First-principles data

| Formula | Space group | Functional | Result |
|---|---|---|---|
| Mg6In2Ga | P-62m | r²SCAN | shortest Mg–Ga bond length 2.77 angstrom; shortest Mg–In bond length 2.96 angstrom |
| C18H26MgN8O10S2 | P-1, triclinic | r2SCAN+rVV10 | shortest O–H bond length 0.97 angstrom; shortest C–H bond length 1.08 angstrom; shortest C–O bond length 1.25 angstrom; smallest nitrogen–nitrogen separation d_min 1.28 angstrom; shortest C–N bond length 1.33 angstrom; smallest carbon–carbon separation d_min 1.39 angstrom |
| Ag5Br5Cl2 | P-1, triclinic | r2SCAN+rVV10 | shortest Ag–Cl bond length 2.55 angstrom; shortest Ag–Br bond length 2.58 angstrom |
| Mg2PoSe | I-42d, tetragonal | r2SCAN+rVV10 | shortest Mg–Se bond length 2.59 angstrom; shortest Mg–Po bond length 2.85 angstrom |
| MgZrCoRh | P4mm, tetragonal | r²SCAN | shortest Zr–Co bond length 2.70 angstrom; shortest Mg–Co bond length 2.74 angstrom; shortest Zr–Rh bond length 2.76 angstrom |
| Ra2YMoO6 | Immm, orthorhombic | r2SCAN+U | shortest Mo–O bond length 1.97 angstrom; shortest Y–O bond length 2.25 angstrom; shortest Ra–O bond length 2.98 angstrom |
| TlSrLaCuO5 | P4mm, tetragonal | r2SCAN+U | shortest Cu–O bond length 1.90 angstrom; shortest Tl–O bond length 2.04 angstrom; shortest La–O bond length 2.52 angstrom; shortest Sr–O bond length 2.69 angstrom |
| TiV2Pd9 | P4/mmm, tetragonal | r²SCAN | shortest V–Pd bond length 2.72 angstrom; smallest palladium–palladium separation d_min 2.74 angstrom; shortest Ti–Pd bond length 2.74 angstrom |
| NbI3 | C2/m, monoclinic | r2SCAN+rVV10 | shortest Nb–I bond length 2.82 angstrom |
| CsPbCuF6 | Imma, orthorhombic | r²SCAN | shortest Cu–F bond length 1.88 angstrom; shortest Pb–F bond length 2.38 angstrom; shortest Cs–F bond length 2.96 angstrom |
| LaCuAg | C2/m | r²SCAN | smallest copper–copper separation d_min 2.51 angstrom; shortest Cu–Ag bond length 2.69 angstrom; shortest La–Cu bond length 3.02 angstrom |
| Tl4InCl5 | I4, tetragonal | r2SCAN+rVV10 | shortest In–Cl bond length 2.63 angstrom; shortest Tl–Cl bond length 3.10 angstrom |
| PdAg6 | R-3m, rhombohedral | r²SCAN | smallest silver–silver separation d_min 2.78 angstrom; shortest Pd–Ag bond length 2.79 angstrom |
| AcHg2Al2 | P4/nmm | r²SCAN | shortest Hg–Al bond length 2.64 angstrom; shortest Ac–Al bond length 3.51 angstrom |
| Cs2CoTiS4 | Fddd, orthorhombic | r2SCAN+rVV10 | shortest Ti–S bond length 2.26 angstrom; shortest Co–S bond length 2.28 angstrom; shortest Cs–S bond length 3.59 angstrom |
| half-Heusler LuPdBi | F-43m, cubic | r²SCAN | shortest Lu–Pd bond length 2.86 angstrom; shortest Pd–Bi bond length 2.86 angstrom |